First-principles data

- PbAc₂Ge₂ (Cmmm, No. 65), spin-restricted: r2SCAN+rVV10 E_form -0.78 eV atom⁻¹
- In₂PtCa (Cmcm, No. 63): r2SCAN E_form -0.82 eV atom⁻¹
- ZnCdGe₂P₄ (I4̄, No. 82): r2SCAN+rVV10 E_form -0.21 eV atom⁻¹
- AlGaZnO₄ (Imma, No. 74): r2SCAN E_form -2.45 eV atom⁻¹
- Pd₅GeSb (P4/mmm, No. 123): r2SCAN E_form -0.45 eV atom⁻¹
- ZrCe₄Ba₅O₁₅ (C2/m, No. 12): HSE06 E_form -3.23 eV atom⁻¹
- Pd₃Mo (R3̄m, No. 166): r2SCAN E_form -0.03 eV atom⁻¹
- Bi₂Pb₂Ba (I4/mmm, No. 139): r2SCAN+rVV10 E_form -0.42 eV atom⁻¹
- VSr₃O₆ (Cmc2₁, No. 36): r2SCAN E_form -2.87 eV atom⁻¹
- Os₁₇Re₁₂ (I4̄3m, No. 217): r2SCAN E_form 0.20 eV atom⁻¹
- Zn₄Ni₁₅Sb (P4/mmm, No. 123): r2SCAN E_form -0.10 eV atom⁻¹
- Cu3Au-type InMg₃: r2SCAN E_form -0.11 eV atom⁻¹
- KLiTe (P4/nmm): HSE06+D3 E_form -1.27 eV atom⁻¹
- Ru₃Ta₂Y (P3̄m1, No. 164): r2SCAN E_form -0.35 eV atom⁻¹
- CaBe2Ge2-type Pd₂SrSb₂: r2SCAN E_form -0.83 eV atom⁻¹
- Nb₆RbSe₈ (P3̄, No. 147): r2SCAN+rVV10 E_form -1.11 eV atom⁻¹
- tetragonal YSi₂: r2SCAN+rVV10 E_form -0.59 eV atom⁻¹
- AlCd₂AgSe₄ (I4̄2m, No. 121): r2SCAN+rVV10 E_form -0.72 eV atom⁻¹
- AlInCu₂S₄ (I4̄, No. 82): HSE06 E_form -0.81 eV atom⁻¹
- Y₃Te₃S (I4₁32, No. 214): r2SCAN E_form -1.81 eV atom⁻¹
- SiBrCl₂ (C2/m, No. 12): r2SCAN E_form -1.17 eV atom⁻¹
- InYSe₂ (R3̄m, No. 166): r2SCAN+rVV10 E_form -1.50 eV atom⁻¹
- Gd₄Si₃ (I4̄3d, No. 220): r2SCAN E_form -0.74 eV atom⁻¹
- Rh₇Ru (Fm3̄m, No. 225): r2SCAN E_form 0.02 eV atom⁻¹